We ran PET-OMAD-S+D3(BJ) (machine-learned potential) on Al$_{3}$Ga$_{2}$As$_{2}$Sb$_{3}$ (R3m) (at 1.5 gigapascals) and found that its lowest optical phonon at the zone centre (negative if imaginary) is 32.13 cm⁻¹.
When Mo$_{7}$Ta (P4/mmm) is calculated with DFT (PBEsol), the lowest optical phonon at the zone centre (negative if imaginary) is 136.4 cm⁻¹, the resistivity from phonons at 300 K (in the basal plane) is 6.941 μΩ cm, the resistivity from phonons at 300 K (along c) is 7.238 μΩ cm, the electron-phonon coupling constant λ is 0.308 and the electrons' mean free path at 300 K is 14.09 nm.